low-density amorphous InGaZnO4 (4.75 g/cm³), O atom (neighbours Zn at 1.90 Å (which has 4 O), Zn at 1.91 Å (3 O), In at 2.03 Å (6 O); 2.78 Å from the defect) at interstitial H (charge -1; as H on metal; nearest metals Zn at 1.7 Å, In at 1.9 Å, In at 3.4 Å, Zn at 3.5 Å and Ga at 3.5 Å) by HSE06 on r2SCAN geometries (remark: such values missed their lab check; a learned potential made the glass; usually not the lowest form at this charge; includes a lasting rearrangement of the glass) → C_Q(¹⁷O) 5.18 MHz, EFG tensor asymmetry 0.02
amorphous indium gallium zinc oxide with an atomic ratio of In:Ga:Zn = 4:1:1, O atom (bonded to 2 Ga and 1 Zn; 2.39 Å from the defect) at interstitial H (charge -1; as a hydroxyl; nearest metals Zn at 2.5 Å, In at 2.8 Å, In at 2.8 Å, Ga at 3.0 Å and Ga at 3.1 Å) by LAK on r2SCAN geometries (remark: such values missed their lab check; a learned potential made the glass; it may ionize in a larger cell; metals trap two of the electrons, and in HSE06 such forms are almost never as stable as charge +1; the sign means little, as η is near 1) → C_Q(¹⁷O) 4.42 MHz
amorphous In-Ga-Zn oxide (In:Ga:Zn = 5:1:3), O atom (bonded to 3 In and 1 Zn; 2.64 Å from the defect) (the higher in coupling of 2 such) at an O vacancy holding one H (charge +1; as H on metal; the missing O was bonded to 3 In and 1 Ga; nearest metals Ga at 1.8 Å, In at 2.2 Å, In at 2.3 Å, In at 2.3 Å and In at 3.4 Å) by HSE06 on r2SCAN geometries (remark: such values missed their lab check; a learned potential made the glass) → C_Q(¹⁷O) 4.57 MHz